First-principles data

MACE-MPA-0 (machine-learned potential) predicts that diiron trioxide (Fe₂O₃) (R3̄c) (-4.5% (0001) biaxial strain, out-of-plane dimension fixed) has a strain energy of 51.29 meV atom⁻¹ and a direction-averaged in-plane stress σip (positive for tension) of -16.93 GPa.
LDA predicts that In₂GaAlO₆ (P6̄m2) (uniaxial ε_[112̄0] = +3%, ε⊥ = 0) (remark: doubtful) has a strain energy of 8.953 meV atom⁻¹.
PBE gives BaCaF₄ (R3̄m) (+1.5% (112̄0) biaxial strain, out-of-plane dimension fixed) a strain energy of 3.284 meV atom⁻¹ and a direction-averaged in-plane stress σip (positive for tension) of 1.931 GPa.
GFN1-xTB (tight binding) predicts that Ga₂AlPAs₂ (I4̄m2) ((100) in-plane biaxial strain of -2.4%) has a strain energy of 10.32 meV atom⁻¹ and a direction-averaged in-plane stress σip (positive for tension) of -3.092 GPa.
PBEsol predicts that anatase (titanium(IV) oxide) ((001) in-plane biaxial strain of +2%) has a strain energy of 7.941 meV atom⁻¹ and a direction-averaged in-plane stress σip (positive for tension) of 5.871 GPa.
SevenNet-l3i5 (machine-learned potential) gives SnSiO₄ (C2) (+3% (100) biaxial strain, out-of-plane dimension fixed) a strain energy of 5.386 meV atom⁻¹ and a direction-averaged in-plane stress σip (positive for tension) of 1.500 GPa.
PBEsol predicts that HfWO5 (Pm) (-3% biaxial strain in the (010) plane, other dimensions held) has a strain energy of 35.09 meV atom⁻¹, a direction-averaged in-plane stress σip (positive for tension) of -13.24 GPa and a density of electronic states g(E) within roughly 0.2 eV on either side of the Fermi level of 0.075 states/eV per atom.
r2SCAN predicts that Mg3Sb2 (P-3m1) (+1% biaxial strain in the (11-20) plane) has a strain energy of 1.319 meV atom⁻¹ and a direction-averaged in-plane stress σip (positive for tension) of 0.810 GPa.
PBE gives WMoO₆ (P4mm) ((001) in-plane biaxial strain of +0.75%) a strain energy of 1.843 meV atom⁻¹ and a direction-averaged in-plane stress σip (positive for tension) of 2.895 GPa.
PBEsol gives MgZn₃O₄ (I4̄2m) ((001) in-plane biaxial strain of -1.5%) a strain energy of 1.978 meV atom⁻¹ and a direction-averaged in-plane stress σip (positive for tension) of -1.534 GPa.
r2SCAN predicts that rock salt potassium fluoride ((001) in-plane biaxial strain of +2.4%) has a strain energy of 4.307 meV atom⁻¹ and a direction-averaged in-plane stress σip (positive for tension) of 1.780 GPa.
MACE-MPA-0+D3(BJ) (machine-learned potential) gives Cs₂Sn₂Br₃I₃ (Pmmm) ((001) in-plane biaxial strain of -0.75%) a strain energy of 0.813 meV atom⁻¹ and a direction-averaged in-plane stress σip (positive for tension) of -0.409 GPa.